Computed values

[ωB97M-V//r2SCAN+rVV10] (0001) surface of fluorinated α-Al₂O₃, 10.2 F atoms/nm², reaction Al(acnac)* + F* + Hacnac(g) → Al(acnac)2* + HF(g) (acnac = 4-iminopent-2-en-2-olate) at a top Al atom (originally bonded to 3 F and 3 O), in a rebuilt form of the surface, 1.37 nm² cell (remark: not checked against measurements; the surface has many rebuilt forms, and lower ones may exist): energy change on ligand uptake = -0.60 eV
[r2SCAN+rVV10] amorphous GeS2, reaction Ge-S + HBr → Ge-Br + H-S of one molecule with one Ge-S bond, at one 2.27 Å bond picked as typical, with the attacked Ge bonded to 4 S, and the leaving S to 2 Ge at an angle of 82° to the bond (remark: a learned potential made the glass): zero-point energy correction to the pre-reaction complex energy (relative to the free gas and the empty glass) = 0.04 eV, ZPE correction to the reaction energy (from the gas-phase molecule and pristine glass) = 0.08 eV
[r2SCAN+rVV10] (1̄11) facet of monoclinic ZrO₂ hydroxylated to 4.5 bridging OH sites per nm², band of the Hf-O stretch of O bonded to Hf and three Zr (mixed with the Zr-O stretch of O bonded to Hf and three Zr; Hf-O stretch of OH bonded to Hf and two Zr; one mode per cell) at the reacting site after the step O-HfCl3* + H2O → O-HfCl2(OH)* + HCl (earlier: HfCl4 binds at O-H and loses Cl as HCl), 1.3 nm² cell (remark: not checked against measurements; the product may have lower forms; less sure, as it couples to atoms that were held): IR intensity per cell from the dynamic dipole normal to the surface = 2.9 km/mol
[r2SCAN] cubic scandium(III) oxide, tantalum interstitial defect: shortest Ta–O separation, defect charge +5 = 1.96 Å, shortest Ta–O separation, defect charge +4 = 2.00 Å, shortest Ta–O separation, defect charge +3 = 2.05 Å, shortest Ta–O separation, defect charge +2 = 2.13 Å, shortest Ta–O separation, defect charge +1 = 2.15 Å, shortest Ta–O separation, defect charge 0 = 2.19 Å
[rev-vdW-DF2] α-cristobalite SiO₂(101) surface with 4.9 single silanol groups per nm², band of the bend of OH bonded to Si (mixed with the Si-O stretch of OH bonded to Si; 2 modes per cell) at the reacting site after the step O-H* + Si(nPr)Cl3 → O-SiCl3* + C3H8, 1.6 nm² cell (remark: such values missed their lab check in r2SCAN+rVV10; the product may have lower forms): intensity-weighted average harmonic wavenumber = 857 cm⁻¹
[r2SCAN] In-Ga-O in the amorphous phase (In:Ga at. ratio 3:1), In atom (bonded to 6 O; 2.63 Å from the defect) at interstitial H (charge -1; as a hydroxyl; nearest metals Ga at 2.4 Å, In at 2.6 Å, In at 2.7 Å, In at 2.8 Å and In at 2.9 Å) (remark: not checked against measurements; a learned potential made the glass; metals trap two of the electrons, and in HSE06 such forms are almost never as stable as charge +1; includes a lasting rearrangement of the glass; without the cell's charged background, about 0.2 eV higher per unit of positive charge; with the core hole its sign may differ): In 1s binding energy shift in the initial-state approximation, relative to the In mean in the pristine film = -0.05 eV, defect-induced initial-state shift in the In 1s binding energy of the same atom = 0.12 eV
[LDA] perovskite BaTiO₃ supercell of 8 formula units with 1 Ti replaced by Zn and another 2 by Nb, lowest arrangement found, stress-free, space group Cm (remark: not checked against measurements): calculated VBM–CBM gap = 1.51 eV
[RPBE on rescaled r2SCAN geometries] additional H atom in a-Ta₄N, mean over cells, without zero-point energy (remark: not checked against measurements; for H in metallic glasses such barriers are mostly above the measured ones; a learned potential made the glass): activation energy Qp for permeation from gaseous H₂ on a per-atom basis = 0.27 eV, Ea for diffusion = 0.63 eV